Computed values

Q: What does r²SCAN+rVV10 give for a regular Si-O bond near the interface of SiO2 on relaxed Si0.25Ge0.75(001) (2.1 Å into the amorphous SiO2 from interface 1, total charge 0, reaction: among the atoms of Si-O + H2, a step that breaks Si-O and H-H and forms Si-H and O-H) (remark: one path at one site in one model; not checked against measurements)?
A: The energy of the initial state relative to the neutral site alone and H2 in the gas is -0.10 eV and the energy of the final state relative to the neutral site alone and H2 in the gas is 1.81 eV.

Q: What does r²SCAN+rVV10 give for oxygen vacancy near the Al₂SiO₅/GaN(0001) interface (5.0 Å into the amorphous Al2SiO5 from interface 1, the Ga face, (0001), of GaN against Al2SiO5, total charge 0, reaction: the O vacancy + H2 → 2 H on its cations) (remark: one path at one site in one model; may include a change elsewhere in the stack; not checked against measurements)?
A: The energy of the initial state relative to the neutral site alone and H2 in the gas is -0.06 eV, the energy of the transition state relative to the neutral site alone and H2 in the gas is 1.65 eV and the energy of the final state relative to the neutral site alone and H2 in the gas is -0.70 eV.

Q: What does RPBE give for an O-vacancy defect near the Al-doped HfO₂/SiO₂/Si(001) interfaces (2.3 Å into the amorphous SiO2 from interface 2, the first interface of SiO2 with HfO2, total charge 0, reaction: Si-Si + H2 → Si-H + H-Si) (remark: one path at one site in one model; not checked against measurements)?
A: The energy of the initial state relative to the neutral site alone and H2 in the gas is 0.41 eV, the energy of the transition state relative to the neutral site alone and H2 in the gas is 2.25 eV and the energy of the final state relative to the neutral site alone and H2 in the gas is -0.18 eV.

Q: What does r²SCAN+rVV10 give for V_O near the a-Al₂O₃/a-SiO₂ interface (0.5 Å into the amorphous SiO2 from interface 1, total charge 0, reaction: the O vacancy + H2 → 2 H on its cations) (remark: one path at one site in one model; not checked against measurements)?
A: The energy of the initial state relative to the neutral site alone and H2 in the gas is -0.12 eV, the energy of the transition state relative to the neutral site alone and H2 in the gas is 2.27 eV and the energy of the final state relative to the neutral site alone and H2 in the gas is -0.47 eV.

Q: What does HISS give for an O vacancy near the interface of SiO2 on the polar faces of GaN (1.1 Å into the amorphous SiO2 from interface 2, the N face, (000-1), of GaN against SiO2, total charge 0, reaction: Si-Si + H2 → Si-H + H-Si) (remark: one path at one site in one model; not checked against measurements)?
A: The energy of the initial state relative to the neutral site alone and H2 in the gas is 0.01 eV, the energy of the transition state relative to the neutral site alone and H2 in the gas is 2.68 eV and the energy of the final state relative to the neutral site alone and H2 in the gas is 0.59 eV.

Task: estimate the HISS result for an O vacancy close to the interface between SiO₂ and 4H-SiC(11-20) (1.2 Å into the amorphous SiO2 from interface 1, total charge 0, reaction: Si-Si + H2 → Si-H + H-Si) (remark: one path at one site in one model; not checked against measurements).
Answer: energy of the initial state relative to the neutral site alone and H2 in the gas 0.04 eV, energy of the transition state relative to the neutral site alone and H2 in the gas 1.79 eV and energy of the final state relative to the neutral site alone and H2 in the gas -0.62 eV

Task: estimate the DFT-r2SCAN result for an O vacancy near the monoclinic-HfO₂(001)/amorphous-SiO₂ interface (0.8 Å into the monoclinic HfO2 from interface 2, total charge 0, reaction: among the atoms of the O vacancy + H2, a step that forms Hf-H) (remark: one path at one site in one model; the start was held apart, and is no minimum; not checked against measurements).
Answer: energy of the initial state relative to the neutral site alone and H2 in the gas -0.43 eV

Task: estimate the DFT-HSE06 result for V_O near the a-Hf₀.₅Zr₀.₅O₂/a-SiO₂ interface (0.3 Å into the amorphous Hf0.5Zr0.5O2 from interface 1, total charge 0, reaction: the O vacancy + H2 → 2 H on its cations) (remark: one path at one site in one model; the H2 is bound to the site; the reactants have a lower arrangement; not checked against measurements).
Answer: energy of the initial state relative to the neutral site alone and H2 in the gas 0.54 eV